DFT results

With r2SCAN, we obtain for HgAl4 (R-3m) a formation energy of 0.09 eV/atom.
Calculations on CoFeMoTaSi₂ (Pmn2₁) with r²SCAN+rVV10 yield a formation energy of -0.48 eV/atom.
With r²SCAN+U, we obtain for OsNi₂₃O₂₄ (P-3m1) a formation energy of -1.13 eV/atom.
Calculations on NiGe2F6 (Pa-3) with r²SCANh yield a formation energy of -2.31 eV/atom.